Computed values

* STa₂Te₂ in #11: PBEsol logarithmic average phonon frequency ω_log with spin-orbit coupling 12.2 meV, clean-limit London penetration depth with spin-orbit coupling 128 nm, clean-limit coherence length with SOC 208 nm, relative width of the superconducting gap distribution on the Fermi surface (SOC included) 81 %, λ_ep⟨(ħω)²⟩ including spin–orbit effects 180 meV²
* AuPb₃ in #121: PBEsol logarithmic average phonon frequency ω_log with spin-orbit coupling 4.7 meV, clean-limit London penetration depth with spin-orbit coupling 91 nm, clean-limit coherence length with SOC 73 nm, relative width of the superconducting gap distribution on the Fermi surface (SOC included) 14 %, λ_ep⟨(ħω)²⟩ including spin–orbit effects 38 meV²
* LaRhSn in #189: PBEsol logarithmic average phonon frequency ω_log with spin-orbit coupling 11.3 meV, clean-limit London penetration depth with spin-orbit coupling 99 nm, clean-limit coherence length with SOC 57 nm, relative width of the superconducting gap distribution on the Fermi surface (SOC included) 39 %, λ_ep⟨(ħω)²⟩ including spin–orbit effects 116 meV²